{"formula": "LaPO4", "sg": "P21/c", "xc": "PBEsol+D3", "computed largest energy gap near the Fermi level [eV]": 4.697, "computed energy of the lowest unoccupied state relative to the highest occupied state [eV]": 4.697, "measured": "band gap 8.7 eV"}
{"formula": "BaAgZn2", "sg": "No. 166", "xc": "rev-vdW-DF2", "remark": "doubtful: it includes the strain energy of another functional's geometry", "formation energy from the elements [eV/atom]": -0.21}
{"formula": "Y5Pd4In", "sg": "P4/mmm", "case": "(101) surface, 10.3 Å film", "xc": "HSE06", "computed bandgap [eV]": 0.00}
{"formula": "Sc5S6", "sg": "C2/m", "case": "(010) surface, 5.4 Å film", "xc": "PBEsol", "D(E) averaged from about 0.2 eV below to about 0.2 eV above E_F [states/eV per atom]": 0.429}
{"formula": "ordered Sn0.125Ge0.875", "sg": "No. 6", "case": "neutral tin vacancy (site 1 of 2), 32 atoms/cell", "xc": "PBEsol", "D(E) averaged from about 0.4 eV below to about 0.4 eV above E_F [states/eV per atom]": 0.196}
{"formula": "BaScAuSe3", "sg": "No. 11", "xc": "HSE06", "formation energy from the elements [eV/atom]": -1.60}
{"formula": "C15 TaV2", "sg": "No. 227", "case": "bismuth-on-tantalum substitution, 12.5% Bi doping", "xc": "r2SCAN", "D(E) averaged from about 0.4 eV below to about 0.4 eV above E_F [states/eV per atom]": 1.046}
{"formula": "Ca3Ga2Ge4", "sg": "C2/m", "case": "(010) surface, 8.2 Å film", "xc": "HISS", "computed bandgap [eV]": 0.00}
{"formula": "MgO2", "sg": "Pa-3", "case": "Ti substituting for Mg, 1 in 16", "xc": "r2SCAN", "net magnetic moment of the simulation cell (spin only) [μB]": 2, "maximum spin magnetic moment on a single atom [μB]": 0.789}
{"formula": "ZrSnSe4", "sg": "No. 31", "xc": "HSE06+D3(BJ)", "computed energy of the lowest unoccupied state relative to the highest occupied state [eV]": 0.131}
{"formula": "TaNbWMo3", "sg": "P21/m", "case": "(001) surface, 8.5 Å film", "xc": "HSE06", "remark": "doubtful: it includes the strain energy of another functional's geometry", "surface energy σ [J/m^2]": 3.67}
{"formula": "La3GeS2", "sg": "Immm", "xc": "PBEsol", "bulk elastic modulus [GPa]": 75}